Simulation summary

Formula	Space group	Method	Electron band mass [m0]
hexagonal TiSiC₂	P6₃mc	DFT-LDA	0.35